{"compound": "Ir3O5", "space_group": "Pmn21, #31", "method": "r²SCAN", "volume [Å³/atom]": 10.9}
{"compound": "Ca2MoCu", "space_group": "Pmma", "method": "r²SCAN", "volume [Å³/atom]": 27.0}
{"compound": "Zr2VO5", "space_group": "Cc, #9", "method": "r2SCAN+U", "bulk modulus K [GPa]": 160}
{"compound": "La3Hf4N3", "space_group": "P312", "method": "r²SCAN", "enthalpy of formation [eV/atom]": -1.05}
{"compound": "Sn3MoO6", "space_group": "P21/c, #14", "method": "r²SCAN", "enthalpy of formation [eV/atom]": -1.74}
{"compound": "Ag2ZnRuO4", "space_group": "C2/c, #15", "method": "r²SCAN", "enthalpy of formation [eV/atom]": -0.91}
{"compound": "VZnC", "space_group": "I4/mmm, #139", "method": "r²SCAN", "volume [Å³/atom]": 12.0}
{"compound": "Y2(BF4)F5", "space_group": "P21/m, #11", "method": "HSE", "calculated Eg [eV]": 9.66}
{"compound": "Ti2VTeSe4", "space_group": "P1, #1", "method": "r2SCAN+rVV10", "enthalpy of formation [eV/atom]": -1.15}
{"compound": "CuHg", "space_group": "Pm-3m, #221", "method": "r2SCAN+rVV10", "enthalpy of formation [eV/atom]": 0.15}
{"compound": "α-lithium nitride", "method": "diffusion Monte Carlo on cohesion (with LDA's fixed nodes, against r2SCAN)", "cohesive energy correction ΔE_coh from diffusion quantum Monte Carlo [eV/atom]": 0.04}
{"compound": "Fe4Co3Al14", "space_group": "P4/mnc, #128", "method": "r²SCAN", "remark": "the magnetic order is undecided", "net magnetic moment μ [μB/atom]": 0.44}